DFT results

Within HSE06 hybrid DFT, Au4Cu2Li3 [C2/m] is found to have a calculated electronic band gap of 0.00 eV.
Within PBEsol+D3(BJ), chalcopyrite AgAlS2 [I-42d, #122] (under +4.5% shear between [110] and [001]) (remark: doubtful) is found to have a mh* (harmonic average over directions) of 1.221 m_0.
Within BLYP, UWB4 [Cmmm] (+3% biaxial strain in the (001) plane) (remark: doubtful) is found to have a largest atomic spin magnetic moment of 0.737 μ_B.
tetragonal ordered Sn0.5Si0.5As [I-42d, #122] was studied in PET-OMAD-S (machine-learned potential), where its cell volume per atom equals 23.9 Å³/atom.